First-principles data

Calculations on a C atom (bonded to H, C and N; C-C 1.36 Å, C-N 1.38 Å) of intact adsorbed imidazole on (2×2)-O_hcp/Ru(0001) at θ_O = 0.25 (coverage = 0.99/nm2) with r2SCAN ΔSCF on r2SCAN+rVV10 geometries (remark: its lab check passed, but had no case like this) yield a C 1s core-level binding energy relative to E$_{F}$ (calibrated against one experimental peak) of 285.28 eV. Calculations on the dissociation of adsorbed Ir(CH$_{2}$CHCH$_{2}$)$_{3}$ into adsorbed Ir(CH$_{2}$CHCH$_{2}$)$_{2}$(CH$_{2}$CCH$_{2}$) and H on Ir(111) with rev-vdW-DF2 yield a length of the breaking C-H bond in the transition state of 1.83 Å, an absolute value of the transition-state imaginary frequency, frozen slab of 91 cm^-1, a net QTAIM charge on the adsorbate in the transition state of 0.16 e and a ZPVE correction to the forward barrier height of -0.12 eV. With r2SCAN, we obtain for a Zn atom (bonded to 3 O and 1 H; to 4 O without the defect; 1.77 Å from the defect) at an O vacancy holding two H (charge +2; as one H on metal and a hydroxyl; the missing O was bonded to 2 Ga and 1 Zn; nearest metals Ga at 1.8 Å, Zn at 1.9 Å, Ga at 2.4 Å, In at 2.8 Å and Zn at 3.6 Å) in amorphous InGaZnO4 (cooled at 270 K/ps) (remark: such values missed their lab check; a learned potential made the glass; includes a lasting rearrangement of the glass) a zinc-67 quadrupolar coupling C_Q of -25.4 MHz and an electric field gradient asymmetry parameter of 0.49. Calculations on N(CH$_{3}$)$_{2}$* + N$_{2}$H$_{4}$* → HN(CH$_{3}$)$_{2}$* + NH$_{2}$NH* on W(110) with rev-vdW-DF2 yield a length of the breaking N-H bond in the transition state of 1.22 Å, a N-H separation at the saddle point for the nascent bond of 1.38 Å, an absolute value of the transition-state imaginary frequency, frozen slab of 828 cm^-1, a net QTAIM charge on the adsorbate in the transition state of -0.52 e and a ZPVE correction to the forward barrier height of -0.10 eV. Calculations on the gas-phase dissociation GeMe3(dmae) → GeMe3 + dmae (dmae: 2-dimethylaminoethoxo) with B2GP-PLYP-D3(BJ)//ωB97X-D3(BJ) (remark: not checked against measurements) yield a bond dissociation energy at 0 K of 4.14 eV. With RPBE//rev-vdW-DF2, we obtain for bond scission in MoOCl$_{2}$* yielding MoCl$_{2}$* + O* on hexagonal MoSi$_{2}$(10$\bar{1}$1) terminated by Si atoms an activation barrier relative to the adsorbed reactant of 0.94 eV. Calculations on the reaction AsH2* + H* → AsH* + H2(g) (elimination from an adsorbed fragment; the group's H leaves with the other site's H) at the two atoms of one dimer (Ge-AsH2 and Ge-H) on otherwise hydrogen-covered silicon (001)-(2×1) surface (2.36 nm² surface cell) with r2SCAN+rVV10 (remark: not checked against measurements; a spin crossing wasn't calculated) yield an E$_{a}$ of 1.80 eV and an overall reaction barrier, maximum energy rise from any state to a subsequent state, including product desorption of 1.80 eV. With r2SCAN-D4//PBE0-D3(BJ), we obtain for the gas-phase reaction SbH2(iBu) → SbH + isobutane (remark: not checked against measurements) a heat of reaction at 298 K (ΔH, negative if exothermic) of 58.7 kJ mol⁻¹. With RPBE + Boltzmann transport, we obtain for MoNi3 [Pmmn] (with the a axis shorter than b) (remark: the same calculation in r2SCAN missed its lab check) an electron mean free path λ along a at 295 K, from the ρλ product and the phonon-limited resistivity of 4.03 nm, a phonon-limited electron mean free path at 295 K along the b axis, calculated as ρλ divided by the phonon-limited resistivity of 4.58 nm, an electron mean free path λ along c at 295 K, from the ρλ product and the phonon-limited resistivity of 4.43 nm, a current-weighted electron MFP along a at 295 K of 4.83 nm, a current-weighted electron mean free path along the b axis at 295 K of 4.97 nm and an electron mean free path along [001], weighted by contribution to the current, at 295 K of 5.52 nm. With LC-ωPBE-D3(BJ)/SMD//B3LYP-D4, we obtain for ethylenediamine-assisted hydrolysis of the Si–N bond in the silicon nitride cluster model Si(NH$_{2}$)$_{3}$-NHSiH$_{3}$ in aqueous solution (microsolvated by 3 extra waters, 1 mol/L etchant, associative route, not the most favorable path found) (remark: this method missed its lab check; ωB97M-V's Si-N barriers are far below those from measured etch rates) a ΔG‡ at 25 °C (maximum rise in G from the reactants or any prior minimum) of 60.3 kJ mol⁻¹. With PBEsol, we obtain for antipolar orthorhombic (Pbca) ZrO2 with Ni on 6.25% of the cation sites and compensating vacancies on 3.12% of the O sites (stress-free, one quasi-random Zr30Ni2O62 cell) (remark: not checked against measurements) a ΔE vs. Pca2_1 of -4.5 meV per formula unit. Calculations on N-doped amorphous In-Ga-O (one N_O, In:Ga = 3:1) (site: O, original coordination: 2 Ga (1.89, 1.98 Å) + 2 In (2.15, 2.45 Å), Fermi level: CBM, reference states: ½N$_{2}$ and ½O$_{2}$) with HISS (remark: a learned potential made the glass; not checked against measurements, and a related check on crystals missed; one site in one model) yield an E^f (q = +1) of 5.27 eV and an E^f (q = -1) of 3.84 eV. With RPBE//rev-vdW-DF2, we obtain for the reaction Mo((CH3)3CN)2Cl2(g) + 2 AlH3(N(CH3)3)(g) → Mo(s) + 2 AlCl(g) + 3/2 CH3C(CH2)CH3(g) + 2 N(CH3)3(g) + 2 HCN(g) + 5 H2(g) (remark: this method missed its lab check, putting depositions too far uphill) a reaction energy without zero-point or thermal corrections of 5.34 eV, a reaction free energy at 200 °C with each gas at 1 bar of -1.92 eV, a reaction free energy at 300 °C with each gas at 1 bar of -3.24 eV and a reaction free energy at 400 °C with each gas at 1 bar of -4.57 eV. Calculations on aqueous [Ir(OH)5(H2O)]²⁻ (octahedral, singlet) with ωB97M-V/SMD//B3LYP-D4 with no outer waters yield a min. Ir–O(hydroxo) Wiberg bond order (WBO) of 0.42, a max. WBI(Ir–OH) of 0.52 and a WBI for the Ir–O$_{water}$ bond of 0.26. With LAK on r2SCAN geometries, we obtain for an O atom (bonded to 2 In and 1 Ga; 3.60 Å from the defect) at interstitial H (charge -1; as a hydroxyl; nearest metals In at 2.6 Å, Ga at 2.6 Å, In at 2.6 Å, Ga at 2.9 Å and Ga at 3.3 Å) in amorphous In-Ga-Zn oxide (In:Ga:Zn = 1:2:1) (remark: such values missed their lab check; a learned potential made the glass; metals trap two of the electrons, and in HSE06 such forms are almost never as stable as charge +1; includes a lasting rearrangement of the glass) an oxygen-17 quadrupolar coupling C_Q of 5.20 MHz. With HSE06, we obtain for interstitial Ni in ZrO2 [Pca21] a Ni–O nearest-neighbour bond length for charge +4 of 1.82 Å, a Ni–O nearest-neighbour bond length for charge +3 of 1.80 Å, a Ni–O nearest-neighbour bond length for charge +2 of 1.91 Å, a Ni–O nearest-neighbour bond length for charge +1 of 1.92 Å, a Ni–O nearest-neighbour bond length for charge 0 of 1.83 Å and a Ni–O nearest-neighbour bond length for charge -2 of 1.98 Å. With r2SCAN+rVV10, we obtain for one Fe atom on suspended single-layer 1H-WS$_{2}$ with a vacancy cluster of one W plus its six nearest-neighbour S atoms (remark: not checked against measurements; the empty opening is metastable; the atom falls into the opening, which then holds it; leaving the opening costs more) a permeation barrier across the sheet, referenced to the landing site of 0.00 eV. Calculations on substitutional zinc on the boron site in c-boron nitride (ground-state configuration in each charge state) with r2SCAN (remark: not checked against measurements) yield a charge-state transition level (0/1-) referenced to the VBM of 0.57 eV, a linear pressure coefficient of ε(0/-1) − E$_{VBM}$ of 3 meV/GPa and a shift per unit pressure of the (0/-1) trap depth measured from the conduction band edge, E$_{C}$ − E$_{T}$ of 1 meV/GPa. Calculations on the reaction Ru(CO)5(g) + 3 [AlH(CH3)2]2(g) → RuAl6(s) + 5 CO(g) + 6 CH3(g) + 6 CH4(g) with rev-vdW-DF2 (remark: this method missed its lab check, putting depositions too far uphill) yield a reaction energy without zero-point or thermal corrections of 9.85 eV, a reaction free energy at 200 °C with each gas at 1 bar of 1.56 eV, a reaction free energy at 300 °C with each gas at 1 bar of -0.06 eV and a reaction free energy at 400 °C with each gas at 1 bar of -1.65 eV. With r2SCAN+rVV10 with its own Born charges and ε∞, we obtain for a coherent rutile TiO$_{2}$/HfO$_{2}$ multilayer with periodic (001) stacking (1 and 3 cation planes in turn, stress-free, space group Cmmm, the ideal rutile cell's axes a ≤ b, single domain at 0 K and fixed strain) (remark: this method missed its lab check; undoped rutile TiO2 comes out much too soft) an ε$_{a}$(0) of 40.4, a static dielectric tensor component ε$_{bb}$ of 40.4 and a static permittivity ε$_{c}$ of 50.5. Calculations on the gas-phase reaction SnH2F2 → SnH2F + F with a collision-limit estimate on r2SCAN-D4//PBE0-D3(BJ) (remark: not checked against measurements) yield a log10 k$_{∞}$ (s⁻¹), upper bound, 200 °C of -36.5, a log10 k$_{∞}$ (s⁻¹), upper bound, 300 °C of -27.1 and a log10 k$_{∞}$ (s⁻¹), upper bound, 400 °C of -20.5. Calculations on the reaction O-[C3H9Si]* + Ru(EtCp)2 → O-Ru(EtCp)* + [C3H9Si]EtCp (Ru(EtCp)2 = bis(ethylcyclopentadienyl)ruthenium) at a full inhibitor layer of (dimethylamino)trimethylsilane (bound by SiMe3(NMe2) + H* → SiC3H9* + C2H7N; 2.5 per nm²), less one molecule per cell, on amorphous HfO$_{2}$ surface with an OH density of 6.7 nm⁻² (1.19 nm² supercell) with optB88-vdW//r2SCAN+rVV10 (remark: not checked against measurements; one patch of a glass that a learned potential made) yield a ΔE, separated reactants → adsorbed products of 2.42 eV and a reaction energy from the separated reactants to the separated products of 3.09 eV. Calculations on an O atom (bonded to 4 Zn; 2.87 Å from the defect) at interstitial H (charge +1; as a hydroxyl; nearest metals Zn at 2.3 Å, Zn at 2.4 Å, Zn at 2.5 Å, Zn at 2.6 Å and Zn at 2.7 Å) in amorphous In-Zn oxide (In:Zn = 1:3) with r2SCAN (remark: not checked against measurements; a learned potential made the glass; without the cell's charged background, about 0.2 eV higher per unit of positive charge; with the core hole its sign may differ) yield an initial-state contribution to the O 1s binding energy shift from the average over O atoms in the defect-free film of 0.09 eV and a change in the atom's initial-state O 1s binding energy on introducing the defect of 0.09 eV. With optB88-vdW//rev-vdW-DF2, we obtain for Si$_{2}$H$_{6}$* → SiH$_{3}$SiH$_{2}$* + H* on Si-terminated C54-TiSi$_{2}$(111) with 10.3 Cl/nm² preadsorbed (surface cell area 1.36 nm²) (remark: the same calculation in rev-vdW-DF2 missed its lab check on clean surfaces' barriers; the layer has a lower arrangement that the search missed; the barrier may be too high, as the path starts above the reactants' lowest state; the surface itself rearranges; counts from the reactant's rearranged layer; the top may be too high, as its layer is in a higher form than the reactant's; may include a further rebuilding of the surface) a TS energy vs. gas-phase reactant of 1.24 eV.